Simulation summary

* a-(La2O3)0.63(Nb2O5)0.37: r2SCAN+rVV10 (remark: a learned potential made the glass) dens. 5.752 g/cm^3, modulus of elasticity 82.2 GPa, mean cation coordination number 6.65, mean bond distance 2.335 Å, formation energy E_f -3.46 eV atom⁻¹
* a-(HfO2)0.516(Ta2O5)0.187(Nb2O5)0.103(ZrO2)0.194: r2SCAN (remark: a learned potential made the glass) εs 19.7
* amorphous Ge50Si8S42: r2SCAN with HSE06's shift (remark: a learned potential made the glass) index of refraction at 1550 nm 3.541
* a-(SiO2)0.671(Al2O3)0.254(TiO2)0.075: r2SCAN (remark: a learned potential made the glass) energy of formation -2.982 eV atom⁻¹
* amorphous Ge11S50Te39: r2SCAN+rVV10 (remark: a learned potential made the glass) dens. 4.088 g/cm^3, modulus of elasticity 18.4 GPa, average CN 2.32, mean bond distance 2.430 Å, formation energy E_f -0.00892 eV atom⁻¹
* a-Si27B15N47H11 (at.%, mass density 1.827 g cm⁻³): r2SCAN (remark: a learned potential made the glass) εs 5.07
* a-Si0.55B0.45O1.291N0.323: r2SCAN (remark: a learned potential made the glass) εs 3.98
* amorphous Sb41As5Se54: r2SCAN with HSE06's shift (remark: a learned potential made the glass) index of refraction at 1550 nm 3.522